DFT results

## ordered Pd₂In₀.₅Ga₂.₅ (No. 8)
DFT (r2SCAN) results
lattice constant a: 12.90 Å
lattice constant b: 4.281 Å
lattice constant c: 7.435 Å
density: 8.764 g/cm³
mean distance to the nearest neighbour: 2.572 Å
β of the conventional cell: 124.9 °

## MoO₂ (No. 225)
BLYP results
calculated band gap: 0.3 eV

## hexagonal HgO, biaxially strained by -0.75% in the (101̄0) plane
rev-vdW-DF2 results
remark: doubtful
hole mass (harmonic mean over directions): 1.578 m_e

## Cs₂Na₂Mg₄Sb₃As (No. 107)
HISS results
calculated smallest direct gap: 1.535 eV
hole mass (harmonic mean over directions): 0.515 m_e
shear modulus (Hill average): 9.51 GPa
Young's modulus (Hill average): 24.35 GPa
elastic constant C11: 45.36 GPa
elastic constant C12: 13.27 GPa